{"compound": "chalcopyrite MgSnAs₂", "space_group": "I4̄2d, no. 122", "method": "AMSET without the carriers' screening of phonons (r2SCAN's bands fitted to HSE06's, with spin-orbit coupling)", "share of polar phonons in the pure crystal's scattering of holes at 600 K [%]": 91, "ratio of the best axis's peak power factor with holes at 600 K by AMSET to the worst axis's at that doping": 1.0, "peak power factor with holes at 600 K by AMSET along the best axis [μW/(cm K²)]": 22.9, "conductivity with 10¹⁹ holes per cm³ at 600 K by AMSET [S/cm]": 52, "mobility with 10¹⁹ holes per cm³ at 600 K by AMSET [cm²/(V s)]": 32}
{"compound": "BaSn₃O₄", "space_group": "P6̄2c, no. 190", "method": "r2SCAN+rVV10", "net moment [μB/atom]": 0.00}
{"compound": "ordered GeTe₀.₈Se₀.₂", "space_group": "I4/mmm, no. 139", "method": "r2SCAN+rVV10", "net moment [μB/atom]": 0.00}
{"compound": "Zn₂SiO₄-II", "method": "r2SCAN+rVV10", "bulk modulus [GPa]": 151}
{"compound": "RbAgHfTe₃", "space_group": "P2₁/m, no. 11", "method": "HSE", "theoretical band gap [eV]": 0.83}
{"compound": "Ta₃AlB₈", "space_group": "P6/mmm, no. 191", "method": "r²SCAN", "volume [Å³/atom]": 9.0}
{"compound": "Sb₂AsS₂", "space_group": "C2/m, no. 12", "method": "r2SCAN with independent particles and HSE06's gap, where absorption reaches 1 per μm", "remark": "by direct transitions alone, 0.28 eV above the indirect gap", "photon energy at which absorption reaches 1 per μm [eV]": 0.65}
{"compound": "LiYW2O8", "space_group": "P2/c", "method": "HSE", "lattice thermal conductivity in its best direction at 300 K by the Boltzmann equation in HSE06 [W/(m K)]": 2.95}
{"compound": "Sr₂Cu₂ThSe₅", "space_group": "C2/m, no. 12", "method": "strained cells' levels (r2SCAN, without spin-orbit coupling)", "holes' deformation potential [eV]": 1.0}
{"compound": "SrMg₂Ga₂N₄", "space_group": "P4/m, no. 83", "system": "temperature: 300, mass of: Mg, mass: 70.0", "method": "Boltzmann equation in the hybrid HSE06, with Mg's mass set to 70", "share of the lattice thermal conductivity that is tunnelling between modes at 300 K by the Boltzmann equation in HSE06, with one element's mass changed [%]": 4.28, "share of the heat-carrying phonons' scattering that is by four-phonon collisions at 300 K by the Boltzmann equation in HSE06, with one element's mass changed [%]": 7.0, "free path beyond which half of the heat is carried at 300 K by the Boltzmann equation in HSE06, with one element's mass changed [nm]": 20.9, "lattice thermal conductivity along a at 300 K by the Boltzmann equation in HSE06, with one element's mass changed [W/(m K)]": 5.00, "lattice thermal conductivity along b at 300 K by the Boltzmann equation in HSE06, with one element's mass changed [W/(m K)]": 5.00, "lattice thermal conductivity along c at 300 K by the Boltzmann equation in HSE06, with one element's mass changed [W/(m K)]": 10.73}
{"compound": "chalcopyrite CdSnP₂", "method": "Boltzmann equation in r2SCAN", "share of the lattice thermal conductivity that is tunnelling between modes at 300 K by the Boltzmann equation in r2SCAN [%]": 0.60, "ratio of the lattice thermal conductivity in r2SCAN at 300 K in the best direction to that in the worst": 1.04, "lattice thermal conductivity in r2SCAN at 300 K in the worst direction [W/(m K)]": 16.97, "mean width of the phonons, as a share of their frequency, in r2SCAN at 300 K [%]": 0.5, "mean lattice thermal conductivity at 300 K by the Boltzmann equation in r2SCAN [W/(m K)]": 17.18, "measured": "thermal conductivity 14 W/(m K) (chalcopyrite, 300 K)"}
{"compound": "ScGe2", "space_group": "Cmcm", "method": "r²SCAN", "shear modulus [GPa]": 60, "Young's modulus [GPa]": 147}
{"compound": "AgMg₂InS₄", "space_group": "Pmn2₁, no. 31", "system": "temperature: 300", "method": "Boltzmann equation in r2SCAN+rVV10", "mean lattice thermal conductivity at 300 K by the Boltzmann equation in r2SCAN [W/(m K)]": 2.26, "lattice thermal conductivity in r2SCAN with dispersion forces at 300 K in the worst direction [W/(m K)]": 1.85, "ratio of the lattice thermal conductivity in r2SCAN with dispersion forces at 300 K in the best direction to that in the worst": 1.5, "mean width of the phonons, as a share of their frequency, in r2SCAN with dispersion forces at 300 K [%]": 2.3, "share of the lattice thermal conductivity that is tunnelling between modes at 300 K by the Boltzmann equation in r2SCAN [%]": 6.49}
{"compound": "Ca₃Al₃SbSi₂O₁₄", "space_group": "P321, no. 150", "method": "HSE", "theoretical least direct gap [eV]": 6.13}
{"compound": "NaPrPb", "space_group": "P63/mmc", "method": "r²SCAN", "bulk modulus [GPa]": 42}
{"compound": "Mn₂Co₃Al", "space_group": "P3̄m1, no. 164", "system": "double counting: fixed, bands: r2scan, kelvin: 600", "method": "r2SCAN+DMFT at 600 K with a fixed double counting, paramagnetic, with an assumed rate for phonons", "resistivity at 600 K by DMFT [μΩ cm]": 177, "Seebeck coefficient at 600 K by DMFT [μV/K]": 11.1}
{"compound": "ZnRuO4", "space_group": "P2/c", "method": "Meep, on r2SCAN with the gap of HSE06", "wire-grid extinction ratio at 365 nm [dB]": 24.5, "wire-grid transmittance at 365 nm [%]": 66}
{"compound": "MgRhP", "space_group": "P213", "method": "r²SCAN", "volume [Å³/atom]": 17.1}
{"compound": "CuGeAsS", "space_group": "Pmn21", "method": "HSE", "energy of formation [eV/atom]": -0.28}
{"compound": "MgCu4Sn-type YMgNi₄", "method": "r²SCAN", "ratio of the second-greatest to the greatest of the three principal plasma energies": 1, "share of sunlight that a flat surface absorbs [%]": 37, "transmittance of daylight through a film 10 nm thick [%]": 31, "plasmonic quality −ε1/ε2 at 800 nm": 0.316, "reflectance at 800 nm [%]": 67, "contrast of the reflectance between polarisations at 800 nm [points]": 0}
{"compound": "Rb3Y(BO3)2", "space_group": "Pnnm", "method": "r2SCAN+rVV10", "energy of formation [eV/atom]": -2.70}
{"compound": "CaNi₂Cu₃", "space_group": "P6/mmm, no. 191", "method": "r²SCAN", "ratio of the second-greatest to the greatest of the three principal plasma energies": 1, "share of sunlight that a flat surface absorbs [%]": 38, "transmittance of daylight through a film 10 nm thick [%]": 30, "plasmonic quality −ε1/ε2 at 633 nm": 0.32, "reflectance at 633 nm [%]": 57, "contrast of the reflectance between polarisations at 633 nm [points]": 14}
{"compound": "Zr₂NiAs₂", "space_group": "P6₃/mmc, no. 194", "method": "r2SCAN+rVV10", "plasma frequency along a [eV]": 2.34, "plasma frequency along b [eV]": 2.34, "plasma frequency along c [eV]": 2.39, "highest plasma frequency of any direction [eV]": 2.39}
{"compound": "Hf₂MoIr", "space_group": "Fm3̄m, no. 225", "method": "r²SCAN", "energy of formation [eV/atom]": -0.64}